1. CsNbO8V2 in #11: r²SCAN average QTAIM atomic volume of Cs 36.6 Å3, average QTAIM atomic volume of Nb 8.9 Å3, average QTAIM atomic volume of V 7.8 Å3, average QTAIM atomic volume of O 17.4 Å3
2. Ba2NiPt4Sb3 in #115: r²SCAN average QTAIM atomic volume of Ba 24.7 Å3, average QTAIM atomic volume of Ni 15.1 Å3, average QTAIM atomic volume of Pt 25.0 Å3, average QTAIM atomic volume of Sb 22.2 Å3
3. Ga4NiRu2Sc in #166: r²SCAN average QTAIM atomic volume of Sc 11.1 Å3, average QTAIM atomic volume of Ni 11.9 Å3, average QTAIM atomic volume of Ru 19.2 Å3, average QTAIM atomic volume of Ga 13.8 Å3
4. CaFe2O6S2Sr4 in #115: r²SCAN average QTAIM atomic volume of Sr 16.8 Å3, average QTAIM atomic volume of Ca 15.3 Å3, average QTAIM atomic volume of Fe 8.4 Å3, average QTAIM atomic volume of O 14.0 Å3, average QTAIM atomic volume of S 35.7 Å3
5. Ni2CoCl6 in C2/m: r2SCAN+U+rVV10 average QTAIM atomic volume of Ni 10.0 Å3, average QTAIM atomic volume of Co 10.3 Å3, average QTAIM atomic volume of Cl 25.3 Å3
6. AsAuZr4 in #124: r²SCAN average QTAIM atomic volume of Zr 18.9 Å3, average QTAIM atomic volume of Au 25.0 Å3, average QTAIM atomic volume of As 22.4 Å3
7. BaCo2O8P2 in #148: r2SCAN+U average QTAIM atomic volume of Ba 24.3 Å3, average QTAIM atomic volume of Co 8.7 Å3, average QTAIM atomic volume of P 2.8 Å3, average QTAIM atomic volume of O 13.9 Å3
8. BaWS4 in P21/c: r2SCAN+rVV10 average QTAIM atomic volume of Ba 26.7 Å3, average QTAIM atomic volume of W 15.2 Å3, average QTAIM atomic volume of S 31.7 Å3
9. Bi2Mg in #129: r2SCAN+rVV10 average QTAIM atomic volume of Mg 8.8 Å3, average QTAIM atomic volume of Bi 41.5 Å3
10. Rb2Se3TeY2 in #156: r2SCAN+rVV10 average QTAIM atomic volume of Rb 28.5 Å3, average QTAIM atomic volume of Y 15.7 Å3, average QTAIM atomic volume of Te 46.3 Å3, average QTAIM atomic volume of Se 39.3 Å3
11. Ti3Pd12Al in P4/mmm: r²SCAN average QTAIM atomic volume of Ti 9.6 Å3, average QTAIM atomic volume of Pd 16.5 Å3, average QTAIM atomic volume of Al 7.8 Å3
12. C5H9N3 in P212121: r2SCAN+rVV10 average QTAIM atomic volume of C 8.8 Å3, average QTAIM atomic volume of H 5.4 Å3, average QTAIM atomic volume of N 14.1 Å3
13. Mg3Sc2Zr3 in #38: r²SCAN average QTAIM atomic volume of Sc 16.1 Å3, average QTAIM atomic volume of Mg 11.9 Å3, average QTAIM atomic volume of Zr 39.1 Å3
14. Al2CaIr in #62: r²SCAN average QTAIM atomic volume of Ca 13.5 Å3, average QTAIM atomic volume of Ir 41.5 Å3, average QTAIM atomic volume of Al 10.5 Å3
15. Cr2K3O8Tl in #164: r²SCAN average QTAIM atomic volume of K 20.9 Å3, average QTAIM atomic volume of Tl 27.9 Å3, average QTAIM atomic volume of Cr 7.2 Å3, average QTAIM atomic volume of O 18.1 Å3
16. NiSn4 in #70: r²SCAN average QTAIM atomic volume of Ni 15.0 Å3, average QTAIM atomic volume of Sn 25.8 Å3
17. Ba8As5O in I-4: r2SCAN+rVV10 average QTAIM atomic volume of Ba 29.1 Å3, average QTAIM atomic volume of As 42.2 Å3, average QTAIM atomic volume of O 23.2 Å3
18. Nb4Pt3Ru in #47: r²SCAN average QTAIM atomic volume of Nb 13.3 Å3, average QTAIM atomic volume of Ru 17.0 Å3, average QTAIM atomic volume of Pt 19.4 Å3
19. H4MgNiYb in #198: r²SCAN average QTAIM atomic volume of Yb 16.8 Å3, average QTAIM atomic volume of Mg 5.7 Å3, average QTAIM atomic volume of Ni 17.0 Å3, average QTAIM atomic volume of H 8.2 Å3
20. F6IrKNa in #149: r²SCAN average QTAIM atomic volume of K 20.4 Å3, average QTAIM atomic volume of Na 8.3 Å3, average QTAIM atomic volume of Ir 12.3 Å3, average QTAIM atomic volume of F 17.0 Å3
21. BaInRhSr2 in #123: r²SCAN average QTAIM atomic volume of Ba 41.8 Å3, average QTAIM atomic volume of Sr 25.1 Å3, average QTAIM atomic volume of Rh 36.4 Å3, average QTAIM atomic volume of In 47.6 Å3
22. Ba2CoTaO6 in I4/mmm: r2SCAN+U average QTAIM atomic volume of Ba 20.8 Å3, average QTAIM atomic volume of Co 7.9 Å3, average QTAIM atomic volume of Ta 8.9 Å3, average QTAIM atomic volume of O 12.4 Å3
23. Sc2Cu2Sn in P4/mbm: r²SCAN average QTAIM atomic volume of Sc 11.5 Å3, average QTAIM atomic volume of Cu 19.4 Å3, average QTAIM atomic volume of Sn 27.4 Å3
24. Fe4Ni5Pt3 in P-1: r²SCAN average QTAIM atomic volume of Fe 10.4 Å3, average QTAIM atomic volume of Ni 11.1 Å3, average QTAIM atomic volume of Pt 17.4 Å3
25. AuGaSb in #2: r²SCAN average QTAIM atomic volume of Au 23.9 Å3, average QTAIM atomic volume of Ga 17.9 Å3, average QTAIM atomic volume of Sb 26.2 Å3
26. AgS4Ti2 in #227: r²SCAN average QTAIM atomic volume of Ag 20.5 Å3, average QTAIM atomic volume of Ti 9.4 Å3, average QTAIM atomic volume of S 24.4 Å3
27. RuTi2 in #63: r²SCAN average QTAIM atomic volume of Ti 11.7 Å3, average QTAIM atomic volume of Ru 22.1 Å3
28. La2Rh2Si in #15: r²SCAN average QTAIM atomic volume of La 22.0 Å3, average QTAIM atomic volume of Rh 22.1 Å3, average QTAIM atomic volume of Si 19.4 Å3
29. caesium hexahydroperoxostannate in #147: r2SCAN+rVV10 average QTAIM atomic volume of Cs 32.5 Å3, average QTAIM atomic volume of Sn 10.5 Å3, average QTAIM atomic volume of O 13.5 Å3, average QTAIM atomic volume of H 1.4 Å3
30. LaScY4 in #12: r²SCAN average QTAIM atomic volume of La 38.9 Å3, average QTAIM atomic volume of Y 30.9 Å3, average QTAIM atomic volume of Sc 32.7 Å3
31. La4ZrZn5 in P4/mmm: r²SCAN average QTAIM atomic volume of La 25.4 Å3, average QTAIM atomic volume of Zr 18.7 Å3, average QTAIM atomic volume of Zn 25.1 Å3
32. La2ZnGe6 in Cmce: r²SCAN average QTAIM atomic volume of La 22.5 Å3, average QTAIM atomic volume of Zn 15.4 Å3, average QTAIM atomic volume of Ge 22.7 Å3